GaMnTiC (P6_3mc) by r²SCAN (remark: doubtful) -> lowest zone-centre optic mode frequency (negative when imaginary) 92.35 cm^-1